Calculated properties

LiFeHfSnO6 (R3) by PET-OMat-S (machine-learned potential) (remark: not the ground state) => bulk modulus K 132 GPa
Ti3Te4 (R-3m, #166) by r2SCAN+rVV10 => formation energy from the elements -0.54 eV per atom